Calculated properties

| formula | system | functional | remark | nuclear quadrupole coupling constant C_Q of ¹⁷O [MHz] | asymmetry parameter η of the electric field gradient tensor |
|---|---|---|---|---|---|
| amorphous In-Ga-Zn-O (In:Ga:Zn = 1:3:2) | O atom (bonded to 1 In and 2 Ga; 3.12 Å from the defect) at an O vacancy (charge +2; the missing O was bonded to 2 In and 2 Zn; nearest metals In at 2.0 Å, In at 2.2 Å, Zn at 2.7 Å, Zn at 3.2 Å and Zn at 3.7 Å) | r²SCAN | such values missed their lab check; a learned potential made the glass | 4.69 | 0.57 |